DFT results

## SnGe3 (R3m)
DFT (LDA) results
density of states within about 0.2 eV of the Fermi energy: 0.060 states/eV per atom